[r²SCAN+U] RbVO2 (Ima2): energy of the lowest non-altermagnetic order relative to the lowest altermagnetic order = -14.6 meV per magnetic atom
[r2SCAN] TiMnO4 (I4_1md): energy of the lowest non-altermagnetic order relative to the lowest altermagnetic order = -7.2 meV per magnetic atom
[r²SCAN+U] Mn2V2O7 (Fdd2): energy of the lowest non-altermagnetic order relative to the lowest altermagnetic order = -0.3 meV per magnetic atom
[r²SCAN+U] InFeCeCl6 (P4_2nm): energy of the lowest non-altermagnetic order relative to the lowest altermagnetic order = -0.3 meV per magnetic atom
[r2SCAN] CoPrH (I4_1/amd): energy of the lowest non-altermagnetic order relative to the lowest altermagnetic order = -10.6 meV per magnetic atom
[r2SCAN] Mn2MgCSb (P4/mmm): energy of the lowest non-altermagnetic order relative to the lowest altermagnetic order = -61.2 meV per magnetic atom
[r²SCAN+U] ReCeCl7 (P4_2/mmc): energy of the lowest non-altermagnetic order relative to the lowest altermagnetic order = -16.1 meV per magnetic atom
[r2SCAN] GaMn2SrAsO3 (I4mm): energy of the lowest non-altermagnetic order relative to the lowest altermagnetic order = -4.6 meV per magnetic atom